First-principles data

Formula  Space group  Method  Result
yttrium manganese ruthenium silicide YMnRuSi2  I-4m2  r²SCAN  average QTAIM charge of Y 1.72 e; average QTAIM charge of Mn 0.37 e; average QTAIM charge of Ru -1.10 e; average QTAIM charge of Si -0.50 e
BaSbTe2F  P4/nmm  r²SCAN+SOC  spin splitting ΔE_VB 0.00 meV; spin-splitting coefficient α_VB 0.00 eV Å; spin splitting of the conduction band 0.00 meV; CB spin-splitting coefficient α 0.00 eV Å
FeAgZn2 intermetallic  P4/mmm  r²SCAN  average QTAIM charge of Fe 0.11 e; average QTAIM charge of Ag -0.21 e; average QTAIM charge of Zn 0.05 e
barium rhodium tantalum oxide Ba2RhTaO6  Fm-3m  r²SCAN  O 2p PDOS per atom integrated over occupied states 5.1; occupied O 2p band center relative to the valence band maximum -3.47 eV
PuI3Br  Imma  r²SCAN+rVV10  formation energy from the elements -1.18 eV/atom
Sn4SF6  Cmc21  r²SCAN+rVV10  atomic volume 20.4 Å^3/atom
palladium tin arsenide Pd6SnAs  P4/mmm  r²SCAN  real part of the relative permittivity at 633 nm -5.7; imaginary part of the relative permittivity at 633 nm 38
C14H14BrNO3  P-1  r²SCAN+rVV10  electron effective mass along a direction 3° from [01−1] 1.3 m₀; electron effective mass along a direction 12° from [111] 14 m₀; electron effective mass along a direction 25° from [100] 32 m₀
neodymium gold germanide NdAuGe  P63mc  r²SCAN  NN Au–Ge separation 2.59 Å; NN Nd–Ge separation 3.12 Å
Y3Mg2Pt3 intermetallic  P63/mcm  r²SCAN  average QTAIM charge of Y 1.61 e; average QTAIM charge of Mg 1.51 e; average QTAIM charge of Pt -2.62 e
thorium nitride bromide  P4/nmm  r²SCAN+rVV10  ab-plane effective electron mass 0.57 m₀; m_e*[001] 1.2 m₀
cobalt palladium niobium selenide Co2PdNb4Se12  C2/m  r²SCAN+rVV10  average QTAIM charge of Co 0.25 e; average QTAIM charge of Pd 0.10 e; average QTAIM charge of Nb 1.62 e; average QTAIM charge of Se -0.59 e